Computed values

crystal; symmetry; functional; remark; result
Ca2Ag3Au3Ga4; Imm2, no. 44; PET-MAD-S 1.6 (machine-learned potential); -; "isotropic shear modulus μ (Hill approximation) 32.65 GPa; Hill Young's modulus EH 86.10 GPa; highest Gamma-point phonon wavenumber of the calculated cell 223.3 cm^-1; energy relative to the composition-weighted average of CaAg3Ga2 and CaAu3Ga2 in their Cmmm forms -21.03 meV atom⁻¹; Poisson's ratio from the Hill-averaged bulk and shear moduli 0.318; polycrystalline longitudinal sound velocity 3.679 km/s"
TaW; Cmme, no. 67; PET-OMAD-S (machine-learned potential); -; "isotropic shear modulus μ (Hill approximation) 68.91 GPa; Hill Young's modulus EH 187.9 GPa; Poisson's ratio from the Hill-averaged bulk and shear moduli 0.363; polycrystalline longitudinal sound velocity 4.191 km/s; vt (polycrystal) 1.944 km/s; elastic Debye temperature θD 255.5 K"
CdPb3Ga4O10; P1, no. 1; PBEsol; -; "isotropic shear modulus μ (Hill approximation) 28.30 GPa; Hill Young's modulus EH 68.43 GPa; Poisson's ratio from the Hill-averaged bulk and shear moduli 0.209; polycrystalline longitudinal sound velocity 3.254 km/s; vt (polycrystal) 1.974 km/s"
Ca2Ge3O8; C2/m; SevenNet-0 (machine-learned potential); -; "isotropic shear modulus μ (Hill approximation) 54.18 GPa; Hill Young's modulus EH 142.8 GPa; Poisson's ratio from the Hill-averaged bulk and shear moduli 0.318; polycrystalline longitudinal sound velocity 6.725 km/s; vt (polycrystal) 3.471 km/s; elastic Debye temperature θD 503.9 K"
Sc3Ru2Au; Cmmm, no. 65; PET-OMat-S (machine-learned potential); -; "isotropic shear modulus μ (Hill approximation) 50.61 GPa; Hill Young's modulus EH 134.2 GPa; Poisson's ratio from the Hill-averaged bulk and shear moduli 0.325; polycrystalline longitudinal sound velocity 4.806 km/s; vt (polycrystal) 2.445 km/s; elastic Debye temperature θD 314.5 K"
In5AlP4As2; P3m1, no. 156; PET-MAD-S 1.6 (machine-learned potential); -; "isotropic shear modulus μ (Hill approximation) 29.17 GPa; Hill Young's modulus EH 75.09 GPa; elastic stiffness c11 97.42 GPa; elastic stiffness c12 40.59 GPa; elastic stiffness c13 28.83 GPa; elastic stiffness c33 140.8 GPa"
Al4NPAs2; I-4, no. 82; PBEsol; -; "isotropic shear modulus μ (Hill approximation) 50.29 GPa; Hill Young's modulus EH 128.7 GPa; elastic stiffness c11 143.3 GPa; elastic stiffness c12 74.61 GPa; elastic stiffness c13 76.25 GPa"
Cu3ZnN; Pm-3m; SevenNet-0 (machine-learned potential); -; "isotropic shear modulus μ (Hill approximation) 22.50 GPa; Hill Young's modulus EH 63.77 GPa; elastic stiffness c11 189.8 GPa; elastic stiffness c12 97.68 GPa; elastic stiffness c44 13.31 GPa; Poisson's ratio from the Hill-averaged bulk and shear moduli 0.417"
Sc3Pt2; P-3m1, no. 164; PET-OMat-S (machine-learned potential); -; "isotropic shear modulus μ (Hill approximation) 41.78 GPa; Hill Young's modulus EH 110.8 GPa; elastic stiffness c11 157.2 GPa; elastic stiffness c12 79.08 GPa; elastic stiffness c13 81.70 GPa; elastic stiffness c33 159.2 GPa"
BaSr2Y4O9; R3, no. 146; SevenNet-l3i5 (machine-learned potential); -; "isotropic shear modulus μ (Hill approximation) 47.39 GPa; Hill Young's modulus EH 123.8 GPa; elastic stiffness c11 185.3 GPa; elastic stiffness c12 86.37 GPa; elastic stiffness c13 52.59 GPa; elastic stiffness c33 201.8 GPa"
IrAl7; Cmmm, no. 65; PET-OMAD-S (machine-learned potential); -; "isotropic shear modulus μ (Hill approximation) 38.27 GPa; Hill Young's modulus EH 103.2 GPa; Poisson's ratio from the Hill-averaged bulk and shear moduli 0.348; polycrystalline longitudinal sound velocity 5.581 km/s; vt (polycrystal) 2.694 km/s; elastic Debye temperature θD 365.5 K"
Hf2N2Te; Immm; PET-MAD-S 1.6 (machine-learned potential); -; "isotropic shear modulus μ (Hill approximation) 57.90 GPa; Hill Young's modulus EH 148.5 GPa; Poisson's ratio from the Hill-averaged bulk and shear moduli 0.282; polycrystalline longitudinal sound velocity 4.643 km/s; vt (polycrystal) 2.558 km/s; elastic Debye temperature θD 316.8 K"
RbLiMoO4; I-4, no. 82; AM05; -; "isotropic shear modulus μ (Hill approximation) 10.73 GPa; Hill Young's modulus EH 27.40 GPa; elastic stiffness c11 46.45 GPa; elastic stiffness c12 11.39 GPa; elastic stiffness c13 13.40 GPa"
ordered SrBr0.75Cl1.25; Pm, no. 6; PBEsol; -; "isotropic shear modulus μ (Hill approximation) 10.26 GPa; Hill Young's modulus EH 26.53 GPa; highest Gamma-point phonon wavenumber of the calculated cell 202.3 cm^-1; energy relative to the composition-weighted average of SrBr2 and SrCl2 in their Pnma forms 8.259 meV atom⁻¹; Poisson's ratio from the Hill-averaged bulk and shear moduli 0.293; polycrystalline longitudinal sound velocity 3.201 km/s"
Rb2KCu3Cl6; C2/m, no. 12; PBEsol; -; "isotropic shear modulus μ (Hill approximation) 1.30 GPa; Hill Young's modulus EH 3.74 GPa; highest Gamma-point phonon wavenumber of the calculated cell 426.5 cm^-1; energy relative to the composition-weighted average of KCuCl2 and RbCuCl2 in their R-3m forms 0.385 meV atom⁻¹; Poisson's ratio from the Hill-averaged bulk and shear moduli 0.439; polycrystalline longitudinal sound velocity 2.320 km/s"
Na4AuBr3; Cmmm, no. 65; PET-OMAD-S (machine-learned potential); -; "isotropic shear modulus μ (Hill approximation) 10.66 GPa; Hill Young's modulus EH 27.08 GPa; Poisson's ratio from the Hill-averaged bulk and shear moduli 0.270; polycrystalline longitudinal sound velocity 2.847 km/s; vt (polycrystal) 1.598 km/s; elastic Debye temperature θD 178.1 K"
zircon-type LuVO4; I41/amd; PBEsol; -; "isotropic shear modulus μ (Hill approximation) 54.86 GPa; Hill Young's modulus EH 146.4 GPa; elastic stiffness c11 268.6 GPa; elastic stiffness c12 56.23 GPa; elastic stiffness c13 92.94 GPa; elastic stiffness c33 317.1 GPa"
ordered Cs0.5K0.5NaSe; P4mm, no. 99; PET-OMat-S (machine-learned potential); -; "isotropic shear modulus μ (Hill approximation) 8.68 GPa; Hill Young's modulus EH 22.46 GPa; elastic stiffness c11 34.12 GPa; elastic stiffness c12 6.99 GPa; elastic stiffness c13 14.17 GPa; elastic stiffness c33 24.45 GPa"
CsGaTe2; P-1, no. 2; PET-OMAD-S (machine-learned potential); doubtful; "isotropic shear modulus μ (Hill approximation) 4.83 GPa; Hill Young's modulus EH 12.66 GPa; Poisson's ratio from the Hill-averaged bulk and shear moduli 0.311; polycrystalline longitudinal sound velocity 1.900 km/s; vt (polycrystal) 0.995 km/s; elastic Debye temperature θD 97.72 K"
LiCaN; P42/mmc; PET-MAD-S 1.6 (machine-learned potential); -; "isotropic shear modulus μ (Hill approximation) 41.27 GPa; Hill Young's modulus EH 102.8 GPa; elastic stiffness c11 147.7 GPa; elastic stiffness c12 29.75 GPa; elastic stiffness c13 31.68 GPa; elastic stiffness c33 126.9 GPa"
Ti6Al2O; Fm-3m; PBEsol; -; "isotropic shear modulus μ (Hill approximation) 57.31 GPa; Hill Young's modulus EH 151.7 GPa; elastic stiffness c11 174.5 GPa; elastic stiffness c12 128.1 GPa; elastic stiffness c44 103.2 GPa; Poisson's ratio from the Hill-averaged bulk and shear moduli 0.324"
MgBe2S3; Cc, no. 9; PBEsol; -; "isotropic shear modulus μ (Hill approximation) 39.31 GPa; Hill Young's modulus EH 101.5 GPa; Poisson's ratio from the Hill-averaged bulk and shear moduli 0.290; polycrystalline longitudinal sound velocity 7.594 km/s; vt (polycrystal) 4.128 km/s"
Na3YO3; Pm-3m, no. 221; PET-OMAD-S (machine-learned potential); -; "isotropic shear modulus μ (Hill approximation) 56.93 GPa; Hill Young's modulus EH 140.5 GPa; elastic stiffness c11 183.7 GPa; elastic stiffness c12 40.03 GPa; elastic stiffness c44 48.69 GPa; Poisson's ratio from the Hill-averaged bulk and shear moduli 0.234"
SrZrAg2Zn2; P-3m1, no. 164; PET-OMAD-S (machine-learned potential); -; "isotropic shear modulus μ (Hill approximation) 25.95 GPa; Hill Young's modulus EH 67.85 GPa; elastic stiffness c11 130.9 GPa; elastic stiffness c12 57.90 GPa; elastic stiffness c13 28.19 GPa; elastic stiffness c33 72.99 GPa"
Ba2ZnO2Br2; C2/m; PBEsol; -; "isotropic shear modulus μ (Hill approximation) 17.81 GPa; Hill Young's modulus EH 46.27 GPa; highest Gamma-point phonon wavenumber of the calculated cell 681.5 cm^-1; Poisson's ratio from the Hill-averaged bulk and shear moduli 0.299; polycrystalline longitudinal sound velocity 3.443 km/s; vt (polycrystal) 1.843 km/s"
SrMg2PAs; P3m1; PET-OMat-S (machine-learned potential); -; "isotropic shear modulus μ (Hill approximation) 36.98 GPa; Hill Young's modulus EH 89.04 GPa; elastic stiffness c11 99.75 GPa; elastic stiffness c12 29.59 GPa; elastic stiffness c13 26.64 GPa; elastic stiffness c33 87.10 GPa"
ordered Mo0.5W0.5TiSi2; Pmm2, no. 25; SevenNet-l3i5 (machine-learned potential); -; "isotropic shear modulus μ (Hill approximation) 59.49 GPa; Hill Young's modulus EH 159.6 GPa; Poisson's ratio from the Hill-averaged bulk and shear moduli 0.341; polycrystalline longitudinal sound velocity 6.033 km/s; vt (polycrystal) 2.961 km/s; elastic Debye temperature θD 402.1 K"
PbSi5C2; Amm2, no. 38; PET-OMAD-S (machine-learned potential); -; "isotropic shear modulus μ (Hill approximation) 40.56 GPa; Hill Young's modulus EH 106.7 GPa; Poisson's ratio from the Hill-averaged bulk and shear moduli 0.315; polycrystalline longitudinal sound velocity 5.665 km/s; vt (polycrystal) 2.946 km/s; elastic Debye temperature θD 385.5 K"
ordered Zn0.25Hg0.75S0.75Te0.25; Pmn2_1, no. 31; Stillinger-Weber (force field); -; "isotropic shear modulus μ (Hill approximation) 23.70 GPa; Hill Young's modulus EH 63.48 GPa; Poisson's ratio from the Hill-averaged bulk and shear moduli 0.339; polycrystalline longitudinal sound velocity 3.679 km/s; vt (polycrystal) 1.814 km/s; elastic Debye temperature θD 205.5 K"
Ga3AlN3Sb; R3m, no. 160; PET-OMat-S (machine-learned potential); doubtful: the cell is unstable against strain in DFT; "isotropic shear modulus μ (Hill approximation) 34.20 GPa; Hill Young's modulus EH 91.00 GPa; elastic stiffness c11 202.9 GPa; elastic stiffness c12 81.47 GPa; elastic stiffness c13 27.07 GPa; elastic stiffness c33 151.6 GPa"
CdGa2GeO6; P-3m1, no. 164; rVV10; -; "isotropic shear modulus μ (Hill approximation) 37.93 GPa; Hill Young's modulus EH 99.34 GPa; elastic stiffness c11 200.9 GPa; elastic stiffness c12 103.5 GPa; elastic stiffness c13 51.99 GPa; elastic stiffness c33 80.30 GPa"
BaCa3Pd; Pm-3m, no. 221; PET-OMAD-S (machine-learned potential); -; "isotropic shear modulus μ (Hill approximation) 12.71 GPa; Hill Young's modulus EH 32.73 GPa; elastic stiffness c11 48.28 GPa; elastic stiffness c12 14.30 GPa; elastic stiffness c44 10.45 GPa; Poisson's ratio from the Hill-averaged bulk and shear moduli 0.287"